Computed values

compound & symmetry & case & theory & static dielectric constant ε_0 \\
\hline
NiHgC6N6 & Fm-3m, #225 & - & SG4 & 5 \\
delta-VPO5 & - & +2% uniaxial strain parallel to [001] & GGA-PBEsol & 12 \\